Simulation summary

compound & symmetry & theory & energy relative to the composition-weighted average of SnO2 and GeO2 in their I41/amd forms [meV atom⁻¹] \\
\hline
SnGeO4 & F222 & rigid-ion Morse (force field) & 41.02 \\
SnGe3O8 & C222 & revPBE+D3(BJ) & 34.02 \\